First-principles data

triclinic Na₄CuMo₃O₁₂ (P-1, #2) by r²SCAN => electron density of states mass 15 m_e, effective density of conduction states at 300 K 1.5e+21 per cm³, distance to the next conduction band of its spin 0.09 eV, hole density of states mass 14 m_e, effective density of valence states at 300 K 1.4e+21 per cm³, distance to the next valence band of its spin 0.11 eV